Compound, Space group, Method, Nearest neighbours (Cu–F) [Å], Nearest neighbours (Sr–F) [Å]
CuF4Sr, Cmc21, r2SCAN, 1.86, 2.48